Computed values

Formula & Symmetry & Functional & Result \\
\hline
Cr$_2$BaLi$_2$O$_8$ & R$\bar{3}$ & DFT-r2SCAN & volume 12 Å³/atom \\
Zn$_3$Au$_2$Na & P6/mmm & DFT-r2SCAN & formation energy -0.3 eV/atom \\